DFT results

- Sr10Ca2Al14O32Te in I-4, (130) surface: DFT (r2SCAN) surface formation energy 1.14 J/m2
- BaCu2Au3 in P6/mmm: DFT (r2SCAN) bulk modulus 90 GPa
- Co3Ni in P63/mmc: DFT (r2SCAN) average volume per atom 10.6 Å³ per atom
- FeNi6Pt2 in C2/m: DFT (r2SCAN) net magnetization 0.93 Bohr magnetons per atom
- BaMgIr in P4/nmm: r2SCAN+rVV10 volumetric mass density 7.91 g/cc, cohesion energy 4.10 eV per atom, N(EF) 0.52 per eV per atom
- Ag4AuRu3(SO4)8 in C2/m: DFT (r2SCAN) volumetric mass density 4.51 g/cc, decomposition energy (negative if stable) 28 meV per atom, cohesion energy 4.18 eV per atom
- K3AlO3(001) surface in C2/m: DFT (r2SCAN) surface formation energy 0.57 J/m2
- Mg4Rh6GaP6 in Im-3m: DFT-PBEsol volumetric mass density 6.43 g/cc, decomposition energy (negative if stable) 48 meV per atom, N(EF) 0.32 per eV per atom
- Mg2Al6B2C5 in R-3c: hybrid DFT (HSE06) theoretical band-gap energy 1.40 eV
- Li5BeVSiO8 in P-42m: DFT (r2SCAN) net magnetization 0.00 Bohr magnetons per atom
- LiAc2I3 in I4/mmm: DFT (r2SCAN) volumetric mass density 6.14 g/cc, decomposition energy (negative if stable) 96 meV per atom, cohesion energy 3.26 eV per atom, N(EF) 0.18 per eV per atom
- Ba2ZnHfSnO3 in P4/nmm: DFT (r2SCAN) rigidity modulus 52 GPa, elastic modulus 130 GPa
- Sc2Mg2Zr2Nb4NiAl9 in R-3m: DFT (r2SCAN) theoretical band-gap energy 0.00 eV
- Ag15Cd8ZnGe7BSe32 in P1: DFT-PBEsol formation enthalpy -0.24 eV per atom
- TiCuGe(112) surface in I4/mmm, slab: large: RPBE DFT-RPBE adsorption energy E_ads of H -0.26 eV, DFT-RPBE adsorption energy E_ads of N -0.32 eV, hydrogen adsorption energy minus nitrogen adsorption energy calculated with the RPBE functional 0.06 eV
- HoIrPb in P-62m: DFT (r2SCAN) volumetric mass density 14.45 g/cc, N(EF) 0.52 per eV per atom
- Bi7RuO8(NO3)8 in Cm: r2SCAN+rVV10 volumetric mass density 5.93 g/cc, decomposition energy (negative if stable) 79 meV per atom, cohesion energy 3.94 eV per atom
- CaB2O4(20-21) surface in P63: DFT (r2SCAN) surface formation energy 1.15 J/m2
- Sc2Ru3Si(0001) surface in P63/mmc: RPBE DFT-RPBE adsorption energy E_ads of N -0.94 eV
- ZnAl3GeN5 in Cm, ion: Cu, by: interstitial, directions: 1: a search for hops corrected in HSE06 (with a learned potential, which alone relaxed some or all structures) (remark: here with no correction for the supercell's size) HSE06 diffusion barrier for interstitial copper along the most favourable path 1.91 eV
- Bi2Ge2S7(011) surface in P1: r2SCAN+rVV10 surface formation energy 0.18 J/m2
- Ta3Ru12Ga10Ge in Cmmm: DFT (r2SCAN) net magnetization 0.00 Bohr magnetons per atom
- CsCu2TaS4 in Ama2: r2SCAN+rVV10 formation enthalpy -1.04 eV per atom
- Ni15O14(100) surface in C2/m: RPBE DFT-RPBE adsorption energy E_ads of H -0.35 eV
- Li10Zn8N9 in P31m: DFT (r2SCAN) average volume per atom 9.5 Å³ per atom
- LiTa6Nb12C15S6 in P-31m: DFT (r2SCAN) volumetric mass density 8.23 g/cc, decomposition energy (negative if stable) 26 meV per atom, cohesion energy 7.30 eV per atom, N(EF) 0.24 per eV per atom
- NaSr3Th2Cu5Si5 in R3m: r2SCAN+rVV10 average volume per atom 22.9 Å³ per atom
- ZnB2O4 in I-42d: DFT (r2SCAN) formation enthalpy -2.31 eV per atom
- NaCuO2 in C2/m: hybrid DFT (HSE06) average volume per atom 11.4 Å³ per atom
- α-SrSiO3, N_O defect: the study of a defect (r2SCAN, against HSE06's band edges) mid-gap defect formation energy in the most favourable chemical-potential limit 1.43 eV
- BaAc2Te4 in I-42d, neutral V_Te defect, Te-rich: r2SCAN+rVV10 defect formation energy 4.11 eV
- K(HNO3)2(NO3) in P1: r2SCAN+D3 rigidity modulus 6 GPa, elastic modulus 17 GPa